Computed values

Ba<sub>3</sub>Pb<sub>4</sub>Zr<sub>2</sub>O<sub>7</sub>S<sub>4</sub> in #139 | DFT-r2SCAN | magnetic moment: 0.0 μB per atom
Rb3ReO5 in P-421m, (101) surface | DFT-r2SCAN | ionisation energy: 3.7 eV
BONH<sub>2</sub> in #19 | HSE06+D3 | atomic volume: 9 Å^3/atom
TlCdAsSe3 in Pmn21, (212) surface | r2SCAN+rVV10 | specific surface energy: 0.4 J/m^2